[r2SCAN + a Boltzmann size-effect model] trigonal Ga₃Ni₂ (space group P-3m1), (10-10)-oriented single crystal, current direction [-12-10], completely diffuse boundary scattering at the surfaces (remark: not checked against measurements; its bulk resistivity comes from a calculation that missed its lab check): square-wire resistivity at 295 K (5 nm wide) = 28.4 μΩ cm, square-wire resistivity at 295 K (10 nm wide) = 17.2 μΩ cm, square-wire resistivity at 295 K (20 nm wide) = 11.5 μΩ cm
[r²SCAN] N occupying a lattice O site in a metal/oxide/metal stack of monoclinic HfO₂(010) with W(110) contacts and a surplus of 5.6 O atoms per nm², distance to the outermost electrode plane 1.7 Å, interface 1, neighbours: 2 Hf, 2 W, sheet density 9.4×10¹³ cm⁻² (remark: one site in one model; not checked against measurements): formation energy at the electrode's Fermi level (against N2 molecules and O2 molecules) = 2.52 eV
[r2SCAN+rVV10] hydroxylated monoclinic ZrO2(-111), with 4.5 bridging OH per nm², after adsorbing 4.5 HCl per nm², 1.33 nm² cell (remark: a rebuilt layer, which a real surface needn't reach): mean Bader charge (added H bonded to 1 O) = 0.63 e, mean H-O bond length (added H bonded to 1 O) = 0.978 Å
[ωB97M-V/SMD//B3LYP-D4 with no outer waters] dication [Ce(C₂H₆O₇P₂)(H₂O)₇]²⁺ in water, tricapped trigonal prismatic, singlet, ligand bound by 2 phosphoryl O, protonated at alcohol O and phosphoryl O ×2; ligand, in any protonation state: 1-hydroxyethane-1,1-diphosphonate: HOMO energy = -10.252 eV, LUMO energy (may be a diffuse state) = -2.767 eV, continuum solvation energy = -1055.6 kJ/mol, dipole moment (about the center of mass) = 31.36 D
[r²SCAN] chlorine incorporated in place of oxygen in an amorphous oxide of In, Ga and Zn in the atomic ratio 3:2:1, O site with bonds of 1.89 Å to Ga, 1.94 Å to Zn, and 2.18 and 2.49 Å to In before substitution (remark: a learned potential made the glass; not checked against measurements; one site in one model): reaction energy of filling the O vacancy (negative if favourable) (from ½Cl2, charge 0 when empty and +1 when filled, Fermi level at the conduction band minimum) = -2.32 eV, reaction energy of filling the O vacancy (negative if favourable) (from ½Cl2, charge +2 when empty and +1 when filled, Fermi level at the conduction band minimum) = -1.99 eV
[HSE06] α-quartz silicon dioxide (space group P3₂21), Cr incorporated on the Si sublattice (Cr_Si), charge +1, spin 1/2, about C2 symmetry, nucleus: Si with 4 O at 1.59 to 1.67 Å, 3.17 Å from the atom with the most spin, mean of 2 alike (remark: the isotropic part lacks core polarization): principal ²⁹Si hyperfine value (smallest in size) = -3.07 MHz, principal ²⁹Si hyperfine value (middle in size) = -3.49 MHz, principal ²⁹Si hyperfine value (largest in size) = -5.58 MHz
[r2SCAN with semicore states] amorphous InGaZnO_x (In/Ga/Zn molar ratio 1/2/1), Ga atom (bonded to 6 O at 1.92 to 2.33 Å), pristine, quenched model 1 (remark: such values missed their lab check; a learned potential made the glass): quadrupole coupling C_Q of ⁷¹Ga = 22.0 MHz
[r²SCAN] amorphous InGaZnO4 (cooled at 3 K/ps), O atom (bonded to 2 In, 1 Ga and 1 Zn; 3.30 Å from the defect) at an O vacancy (charge 0; the missing O was bonded to 1 In, 1 Ga and 1 Zn; nearest metals In at 1.7 Å, Zn at 2.0 Å, Ga at 2.1 Å, Zn at 2.8 Å and Ga at 3.1 Å) (remark: not checked against measurements; a learned potential made the glass; it may ionize in a larger cell; with the core hole its sign may differ): initial-state O 1s binding-energy shift (relative to its element's mean in the defect-free film) = 0.20 eV, initial-state O 1s binding-energy shift (relative to the same atom without the defect) = -0.18 eV
[r²SCAN] gallium(III) nitride (GaN), N–N defect pair (Nᵢ–Nᵢ), minimum-energy configuration at every charge state (remark: not checked against measurements): lowest principal value of the elastic dipole (positive if it expands the crystal) (charge +2, Fermi level at the valence band top) = 10.0 eV, middle principal value of the elastic dipole (positive if it expands the crystal) (charge +2, Fermi level at the valence band top) = 24.0 eV, highest principal value of the elastic dipole (positive if it expands the crystal) (charge +2, Fermi level at the valence band top) = 44.7 eV
[PBE0-D3(BJ)] gaseous SiMe2Cl2: dipole moment = 2.41 D, HOMO energy = -8.64 eV, calculated HOMO-LUMO gap = 8.30 eV, zero-point energy = 203.6 kJ/mol, standard entropy at 298 K = 359 J/(mol K), harmonic wavenumber of the strongest infrared band = 836 cm-1
[PBE0-D3(BJ)/SMD//B3LYP-D4 with no outer waters] aqueous conversion of [Hf(C3H2O4)2(H2O)3] (distorted pentagonal bipyramidal, singlet, ligand bound by 4 carboxyl O) to [Hf(C3H2O4)(C3H3O4)(OH)(H2O)3] (pentagonal bipyramidal, singlet, ligand bound by 3 carboxyl O, protonated at carboxyl O), balanced by liquid water; ligand, in any protonation state: malonate (remark: not checked against measurements): standard Gibbs energy change at 25 °C = 9.9 kJ/mol
[optB86b-vdW] 5-layer stack of WS2 in AbA BcB CaC AcA BaB stacking, stacking order: bottom → top, anions: uppercase (remark: not checked against measurements): mean electrostatic potential at layer 2's atoms minus layer 1's (from the bottom) = -49.7 mV, mean electrostatic potential at layer 3's atoms minus layer 2's (from the bottom) = -57.8 mV, mean electrostatic potential at layer 4's atoms minus layer 3's (from the bottom) = -0.1 mV, mean electrostatic potential at layer 5's atoms minus layer 4's (from the bottom) = 49.7 mV
[harmonic transition-state theory on optB88-vdW//rev-vdW-DF2] surface dissociation step Al(C₂H₅)Cl₂* + * → Al(C₂H₅)Cl* + Cl* on Al/Ni-terminated NiAl(110) (remark: the same calculation in rev-vdW-DF2 missed its lab check on barriers; the saddle has no imaginary mode on a rigid slab): log10 of the forward rate constant in s⁻¹ (200 °C) = 8.2, log10 of the forward rate constant in s⁻¹ (300 °C) = 9.0, log10 of the forward rate constant in s⁻¹ (400 °C) = 9.5, log10 of the backward rate constant in s⁻¹ (300 °C, per site at unit coverages) = 12.1, log10 of the reaction probability per collision from the gas (300 °C) = 0.0
[LDA + Kubo-Greenwood on PBEsol geometries] cubic rhodium aluminide (RhAl) (space group Pm-3m), Al lattice sites left vacant at random, concentration 6% on the aluminum sublattice, 2.8 per 100 sites overall, frozen ions, orientationally averaged (remark: not checked against measurements; the extrapolation to zero broadening is over 20% unsure): residual resistivity = 11.4 μΩ cm, residual resistivity per defect concentration = 4.0 μΩ cm per % of sites
[r²SCAN] gallium(III) phosphide (GaP), vacancy–vacancy defect pair (Vac_Ga–Vac_P), minimum-energy configuration at every charge state (remark: not checked against measurements): relaxation volume (charge +1, Fermi level at the valence band top) = 3.7 Å³, relaxation volume (charge +1, Fermi level at the conduction band bottom) = 0.6 Å³, slope of the formation energy with tensile biaxial strain in the (001) plane (charge +1, Fermi level at the valence band top, minimum over orientations) = -61 meV/%, slope of the formation energy with tensile biaxial strain in the (001) plane (charge +1, Fermi level at the valence band top, maximum over orientations) = -4 meV/%, slope of the formation energy with tensile strain under uniaxial stress along [110] (charge +1, Fermi level at the valence band top, minimum over orientations) = -55 meV/%, slope of the formation energy with tensile strain under uniaxial stress along [110] (charge +1, Fermi level at the valence band top, maximum over orientations) = 6 meV/%
[harmonic transition-state theory on RPBE//rev-vdW-DF2] the reaction Ir(CH2CHCH2)* → Ir(CH2CHCH)* + H* on Al/Ir-terminated IrAl(110): log10 of the forward rate constant in s⁻¹ (200 °C) = 4.0, log10 of the forward rate constant in s⁻¹ (300 °C) = 5.5, log10 of the forward rate constant in s⁻¹ (400 °C) = 6.5, log10 of the backward rate constant in s⁻¹ (300 °C, per site at unit coverages) = 5.3